Calculated properties

calcium platinum oxide CaPtO$_3$ (space group Pnma) by r²SCAN → electron effective mass along the c axis 1.7 m_0, a-axis electron effective mass 1.9 m_0, effective electron mass in the b direction 15 m_0
Th-Tc-In compound Th$_6$TcIn$_2$ (space group P$\bar{6}$2m) by r²SCAN → unscreened Drude ħω_p 3.36 eV, lowest bare plasma energy over all polarisations 2.56 eV, lowest plasmon excitation energy 13.21 eV, Q$_{LSP}$ (−ε′/ε″) at 633 nm 0.53, fraction of incident sunlight absorbed by an opaque specimen 30 %, visible transmittance T$_{vis}$ at a film thickness of 10 nm 17 %
cesium potassium copper antimonide Cs$_4$KCuSb$_2$ (space group R$\bar{3}$m) by r²SCAN+rVV10 → distance to the convex hull 58 meV atom⁻¹, cohesive energy 2.19 eV/atom, D$_{calc}$ 4.31 g/cm3, formation energy per atom including spin-orbit coupling -0.468 eV/atom
uranium cobalt germanide U$_3$Co$_2$Ge$_7$ (space group Cmmm) by r²SCAN → N(E$_F$) with SOC 0.46 per eV per atom
SrCaO2 (space group R-3m) by r²SCAN+SOC → r2SCAN-calculated gap including spin-orbit effects 3.89 eV
zinc molybdenum oxide ZnMoO$_4$ (space group C2/c) by r²SCAN+rVV10 → hole effective mass m$_h$* at 20° from the (100) normal 1.1 m_0, m* of holes at 20° from the c-axis 1.6 m_0, m$_h$* along b 6.9 m_0
Ba$_3$(PO$_4$)$_2$ (space group P2$_1$/c) by r²SCAN → C44 26.5 GPa, C55 16.2 GPa, C66 15.9 GPa, C15 2.7 GPa, C25 0.9 GPa, C35 -2.7 GPa
Nb-Ni-Ru compound Nb$_3$NiRu$_2$ (space group Cmmm) by r²SCAN → ⟨q$_{Bader}$⟩(Nb) 1.05 e, ⟨q$_{Bader}$⟩(Ni) -0.90 e, ⟨q$_{Bader}$⟩(Ru) -1.13 e
ZnFeP2O7 (space group P-1) by r²SCAN+U → modulus of elasticity in shear 48.9 GPa, Young's modulus 128 GPa, Poisson's ratio 0.31, D$_{calc}$ 4.02 g/cm3, hydrostatic bulk modulus 101 GPa, universal anisotropy 1.1
Sc-Nb-Pd compound ScNbPd$_6$ (space group P4/mmm) by r²SCAN → mean atomic volume 15.4 Å³/atom
La-Ag-In compound La$_2$Ag$_3$In (space group Fmmm) by r²SCAN → unscreened Drude ħω_p 3.42 eV, lowest bare plasma energy over all polarisations 3.32 eV, lowest plasmon excitation energy 10.71 eV, Q$_{LSP}$ (−ε′/ε″) at 633 nm 0.70, fraction of incident sunlight absorbed by an opaque specimen 37 %, visible transmittance T$_{vis}$ at a film thickness of 10 nm 36 %
Sr2ErPaBi4 (space group P2/m) by r²SCAN+rVV10 → formation energy -0.90 eV/atom
barium strontium arsenide BaSr$_2$As$_6$ (space group Cmmm) by r²SCAN+rVV10 → number of electrons in occupied 5p states per Ba atom 6.0, occupied Ba 5p band centre relative to E$_F$ -13.91 eV, number of electrons in occupied 4s states per As atom 1.8, occupied As 4s band centre relative to E$_F$ -10.76 eV, number of electrons in occupied 4p states per As atom 3.8, occupied As 4p band centre relative to E$_F$ -3.05 eV
C$_8$H$_{12}$Cl$_2$N$_4$Zn (space group P$\bar{1}$) by HSE → theoretical direct gap E$_g$^dir 3.57 eV, theoretical band gap including spin-orbit coupling 3.54 eV
lithium magnesium tin sulfide Li$_2$MgSnS$_4$ (space group I$\bar{4}$) by r²SCAN → density of states effective mass for electrons 0.48 m_0, effective density of states for electrons at T = 300 K 8.4e+18 cm⁻³, gap to the next-higher conduction band 0.97 eV, m$_h$ 1.5 m_0, hole DOS mass m$_{dh}$ 2.6 m_0, valence-band effective DOS at 300 K 1.1e+20 cm⁻³
Sc-In compound Sc$_5$In (space group Cmmm) by r²SCAN → C44 56.1 GPa, C55 55.1 GPa, C66 56.5 GPa
yttrium platinum copper germanide Y$_2$Pt$_4$CuGe$_3$ (space group P$\bar{4}$m2) by r²SCAN → unscreened Drude ħω_p 4.26 eV, lowest bare plasma energy over all polarisations 3.15 eV, lowest plasmon excitation energy 15.22 eV, Q$_{LSP}$ (−ε′/ε″) at 633 nm 0.26, fraction of incident sunlight absorbed by an opaque specimen 44 %, visible transmittance T$_{vis}$ at a film thickness of 10 nm 36 %
manganese iron boride MnFeB$_2$ (space group Pmn2$_1$) by r²SCAN (remark: metallic, and in good metals electrons carry most of the heat) → ratio of bulk modulus to shear modulus 1.26, longitudinal sound velocity 8.36 km/s, transverse sound velocity 5.20 km/s, Debye sound velocity v$_D$ 5.73 km/s, Debye temperature T$_D$ 844 K, lower limit of lattice thermal conductivity 2.6 W/m-K
Rb$_2$NbO$_2$F$_3$ (space group Pnma) by r²SCAN → ⟨q$_{Bader}$⟩(Rb) 0.90 e, ⟨q$_{Bader}$⟩(Nb) 2.90 e, ⟨q$_{Bader}$⟩(O) -1.16 e, ⟨q$_{Bader}$⟩(F) -0.80 e
Rb$_2$Te$_2$Se$_3$ (space group C2/m) by r²SCAN+rVV10 → first-neighbor distance r(Te–Se) 2.74 Å, first-neighbor distance r(Rb–Se) 3.41 Å
NiPt2Sn8 (space group P-1) by r²SCAN → ⟨q$_{Bader}$⟩(Ni) -0.60 e, ⟨q$_{Bader}$⟩(Pt) -1.12 e, ⟨q$_{Bader}$⟩(Sn) 0.35 e
hafnium vanadium nitride Hf$_4$VN$_4$ (space group I4/m) by HSE → theoretical E$_g$ 0.00 eV
La-Zn-In compound LaZn$_2$In (space group Pmma) by r²SCAN → d$_{NN}$(Zn–Zn) 2.63 Å, first-neighbor distance r(Zn–In) 2.86 Å, first-neighbor distance r(La–Zn) 3.10 Å
rubidium holmium gallium iodide Rb$_2$HoGaI$_6$ (space group R$\bar{3}$) by r²SCAN+rVV10 (remark: 4f levels left out) → distance to the convex hull 57 meV atom⁻¹, D$_{calc}$ 4.47 g/cm3, formation energy per atom including spin-orbit coupling -1.360 eV/atom